First-principles data

We ran GGA-PBEsol on a neutral Si-on-Zn antisite (4-fold site) in Sr2Zn3Al4Si in P-4m2 (30-atom cell, from the pure elements) and found that its defect formation energy is 0.0 eV.

When the (010) face of Sc3FeC4 (scandium iron carbide) in Immm (d_slab = 8.6 Å) is calculated with HSE (remark: doubtful: it includes the strain energy of another functional's geometry), the γ_surf is 2.3 J m⁻².

When Sc3RhGa2 intermetallic in P4/mmm is calculated with HSE, the calculated bandgap is 0.0 eV.

We ran rVV10 on Ta2S (tantalum sulfide) in P4/nmm and found that its ΔHf is -0.6 eV/atom.